DFT results

## Ba2 Br1 Cl3 H2 [Pm, no. 6]
PBEsol results
computed band gap: 5.09 eV

## 4H-ZnS, uniaxially strained by +2.4% along [11-20], zero transverse strain
B1WC results
computed band gap: 3.10 eV
expt.: unstrained ZnS (4H, P63mc): band gap = 3.85 eV

## Mo4 Nb1 W1 [Cmm2, no. 35]
r²SCAN+D3(BJ)-ATM+SOC results
computed band gap: 0.00 eV

## Ca1 Mg1 S1 Se1 [Amm2, no. 38]
PBEsol results
computed band gap: 2.60 eV

## K2 La1 O4 Y1 [P2/m, no. 10], shear strain of +1.12% between the [010] and [001] directions
HSE06 results
computed band gap: 5.08 eV

## Ag1 Cd1 Ge1 Na1 Se4 [I-4, no. 82], +0.5% uniaxial strain parallel to [100]
DD-RSH-CAM results
computed band gap: 2.33 eV

## cubic perovskite RbZnF3 [Pm-3m, no. 221]
HSE06 results
computed band gap: 6.26 eV

## Sn1 Zr2 [P63/mmc, no. 194]
r²SCAN+SOC results
computed band gap: 0.00 eV